First-principles data

formula	symmetry	method	lowest Γ-point phonon frequency excluding acoustic modes (imaginary reported as negative) [cm-1]
SrGaTaSe5	C2/c	PBEsol	-93.94